Computed values

Compound	Space group	System	Functional	Remark	Result
In3AlP2As2	R3m	-	PBE	-	elastic stiffness constant C33 113.9 GPa; elastic stiffness constant C44 27.12 GPa; Voigt-Reuss-Hill Poisson ratio ν_VRH 0.273; calculated Vickers hardness (empirical relation) 4.689 GPa; polycrystalline longitudinal sound velocity 4.656 km s⁻¹; polycrystalline transverse sound velocity 2.603 km s⁻¹
BAlAsSb	Pmm2	-	PET-MAD-S 1.6 (machine-learned potential)	-	volume 20.6 Å3/atom
InCuO	P4322, no. 95	-	MACE-MPA-0 (machine-learned potential)	-	volume 17.6 Å3/atom
MnCoNi6	P4/mmm, no. 123	-	LDA	-	average DOS within approximately ±0.2 eV of the Fermi level 1.313 states/eV per atom; spin polarization near the Fermi level -57.34 %; max. atomic spin moment m_s 3.120 μB
ZrTiN2	P4/mmm, no. 123	-	SevenNet-0 (machine-learned potential)	-	G_VRH 115.0 GPa; Young's modulus (Voigt–Reuss–Hill average) 302.1 GPa; elastic stiffness constant C11 417.8 GPa; elastic stiffness constant C12 272.2 GPa; elastic stiffness constant C13 125.4 GPa; elastic stiffness constant C33 550.5 GPa
InY6Li	P-6m2, no. 187	-	PBE	without LO-TO splitting	highest Γ-point phonon frequency 293 cm^-1
CdSnSe2	P4mm, no. 99	-	rev-vdW-DF2	-	average DOS within approximately ±0.2 eV of the Fermi level 0.218 states/eV per atom; mean carrier speed at the Fermi energy 4.472 10⁵ m/s
CrTaN2	P4/mmm, no. 123	spins alternating (110) planes	PBE	-	average DOS within approximately ±0.4 eV of the Fermi level 0.448 states/eV per atom; max. atomic spin moment m_s 2.598 μB; energy relative to the FM-initialized state -37.96 meV per Cr atom